DFT results

Within ωB97M-V//ωB97X-D3(BJ), the gas-phase reaction Pd(CO)3⁻ → Pd(CO)2⁻ + CO (remark: not checked against measurements) is found to have a reaction energy for dissociation at 0 K of 0.88 eV.

Within ωB97M-V//ωB97X-D3(BJ), the gas-phase dissociation SiMe(OEt)3⁺ → SiMe(OEt)2⁺ + OEt (remark: not checked against measurements; a structure keeps a stray imaginary mode) is found to have a reaction energy for dissociation at 0 K of 1.63 eV.

Within ωB97M-V//ωB97X-D3(BJ), the gas-phase dissociation Cu(acac)⁻ → Cu + acac⁻ (acac: acetylacetonato) (remark: not checked against measurements) is found to have a reaction energy for dissociation at 0 K of 0.99 eV.

Within ωB97M-V//ωB97X-D3(BJ), the gas-phase dissociation MoCpH(CO)2⁻ → MoH(CO)2 + Cp⁻ (remark: not checked against measurements) is found to have a reaction energy for dissociation at 0 K of 4.35 eV.

Within ωB97M-V//ωB97X-D3(BJ), the gas-phase dissociation InMe2(OPh)⁻ → InMe(OPh) + CH3⁻ (remark: not checked against measurements) is found to have a reaction energy for dissociation at 0 K of 3.59 eV.

Within ωB97M-V//ωB97X-D3(BJ), the Au(PF3)⁻ + Cl dissociation channel of isolated AuCl(PF3)⁻ (remark: not checked against measurements) is found to have a reaction energy for dissociation at 0 K of 3.60 eV.

the gas-phase dissociation TiCl4(NCMe)⁻ (in loosely held pieces) → TiCl3(NCMe)⁻ + Cl (NCMe: acetonitrile) was studied in ωB97M-V//ωB97X-D3(BJ) (remark: not checked against measurements), where its reaction energy for dissociation at 0 K equals 4.51 eV.

Within ωB97M-V//ωB97X-D3(BJ), the gas-phase dissociation Ni(OH)(Me-amd)⁻ → Ni(Me-amd) + OH⁻ (Me-amd: N,N'-dimethylacetamidinato) (remark: not checked against measurements; the double hybrid and the other functionals disagree) is found to have a reaction energy for dissociation at 0 K of 3.04 eV.